Formula  Space group  Theory  Result
chalcopyrite-type BeSiP2  -  r²SCAN with spin-orbit coupling  bandgap computed using r2SCAN with SOC 1.44 eV
LiFeAs  I-4m2  r²SCAN  ρ_calc 4.61 g/cm³; energy of cohesion 3.33 eV atom⁻¹